DFT results

HfSeTe, sheet, on the lattice of WSeTe
functional: HSE
remark: doubtful: this k-mesh is coarse for a metal
WF: 4.47 eV

ordered W0.5Mo0.5S2, sheet
functional: PBE+SOC
WF: 5.66 eV

Hf2VS6, sheet
functional: GGA-PBEsol
WF: 5.88 eV

Mo2Se2TeS, sheet, +3% biaxial strain in its plane
functional: RPBE
WF: 5.01 eV

HfVS4, sheet, +4% biaxial strain in its plane
functional: GGA-PBEsol
WF: 6.00 eV

CoNiO4, sheet, +2% uniaxial strain along a shortest lattice vector
functional: WC
WF: 7.78 eV

Ti2MoS4Se2, sheet, on the lattice of W2MoS4Se2
functional: GGA-PBE
remark: doubtful
WF: 5.94 eV

NbWSe4, sheet
functional: r²SCAN
WF: 5.49 eV

W2ReS3Se3, sheet
functional: GGA-PBE
remark: doubtful
WF: 3.89 eV

HfTaS2Te2, sheet, +0.5% biaxial strain in its plane
functional: GGA-PBEsol
WF: 4.60 eV

Zr2S2SeTe, sheet
functional: GGA-PBEsol
WF: 5.01 eV

NbWS4, sheet
functional: GGA-PBEsol
WF: 5.95 eV

Sn2TeSSe2, sheet, +0.75% biaxial strain in its plane
functional: PW91
remark: doubtful
WF: 5.20 eV

TiWS2Se2, sheet
functional: GGA-PBE
WF: 5.78 eV

WS2, sheet, +6% uniaxial strain along a shortest lattice vector
functional: GGA-PBEsol
WF: 5.79 eV

WSnTe4, sheet
functional: GGA-PBEsol
WF: 4.76 eV

WReS2Se2, sheet
functional: r²SCAN
remark: doubtful
WF: 4.67 eV

MoReS4, sheet, +3% biaxial strain in its plane
functional: GGA-PBE
WF: 4.36 eV

CoCl2, sheet, +0.75% uniaxial strain along a shortest lattice vector
functional: GGA-PBEsol
WF: 6.01 eV

TaMoSe4, sheet
functional: GGA-PBE
WF: 5.42 eV

Sr2FeO2I2, sheet
functional: GGA-PBEsol
WF: 3.84 eV

Mo2NbS5Se, sheet
functional: GGA-PBEsol
remark: doubtful
WF: 5.74 eV

VAsCl, sheet, on the lattice of VAsBr
functional: r²SCAN
remark: doubtful
WF: 5.31 eV

FeNbSe4, sheet
functional: GGA-PBE
WF: 4.69 eV